Calculated properties

Zn2HfSnO6 (R3, #146), at 4 GPa by r2SCAN meta-GGA -> average volume per atom 11 Å³/atom
Bh CoPt (P-6m2, #187) by MACE-MPA-0 (machine-learned potential) (remark: without LO-TO splitting) -> maximum zone-center phonon frequency (no LO-TO splitting) 227 1/cm
CuCr2S4 (Fd-3m), started as Fd-3m by DFT-LDA (remark: doubtful: it includes the strain energy of another functional's geometry) -> relative energy E_rel (reference: I41/amd structure) 0.03 meV per atom
MgCdScGa3O8 (R3m, #160) by DFT (PBEsol) -> mass density 5.429 g/cm3, mean nearest-neighbour distance 2.014 angstrom, a-axis lattice constant 6.044 angstrom, cell length c 15.05 angstrom, mean distance between the scandium site and the 6 closest atoms 2.094 angstrom
AlB7N8 (Imm2, #44) by GFN1-xTB (tight binding) (remark: doubtful: it relaxed to a cell whose proportions differ from the given one's by over 8%) -> hole effective mass (harmonic mean over directions) 1.526 m_0
Sb4Se3Te3, sheet by PBE+D3(BJ) -> hole effective mass (harmonic mean over directions) 0.420 m_0
BeZn4Se5 (I-4m2, #119) by DFT (PBE) -> calculated energy gap 1.5 eV
ZnGeO3 (R3m, #160) by PBE+D3(BJ) -> DOS within ~0.2 eV of EF 0.152 states/eV per atom
monoclinic NaOH (P2_1/m, #11), -1% biaxial strain in the (001) plane by HSE06 hybrid DFT -> calculated direct band gap 4.895 eV
Zn2AsI (R3m), +2% biaxial strain in the (0001) plane, other dimensions held by PET-OMat-S (machine-learned potential) (remark: doubtful: it relaxed to a cell whose proportions differ from the given one's by over 8%) -> strain energy per atom 7.082 meV per atom, average in-plane normal stress (+ tensile, − compressive) 1.747 GPa
L12 ScGa3, on the lattice of ScAl3 by DFT (PBEsol) -> DOS within ~0.2 eV of EF 0.458 states/eV per atom, average vF 5.996 10⁵ m/s
Bi4O3Se3 (C2) by PBE+D3(BJ) (remark: without LO-TO splitting) -> maximum zone-center phonon frequency (no LO-TO splitting) 405 1/cm
ZnIn2Te4 (I-4, #82) by DFT-LDA -> average volume per atom 32 Å³/atom
HfGeO4 (Pc) by PBE0@PBE -> calculated direct band gap 6.291 eV
Cu2In2SSe3 (C2, #5) by DFT-LDA -> a-axis lattice constant 12.67 angstrom, lattice parameter b 5.635 angstrom, cell length c 5.646 angstrom, mass density 5.753 g/cm3, mean nearest-neighbour distance 2.351 angstrom, lattice angle β of the conventional cell 116.4 deg
Hf3Ti3C4 (P3m1), at 4 GPa by r2SCAN meta-GGA -> DOS within ~0.2 eV of EF 0.368 states/eV per atom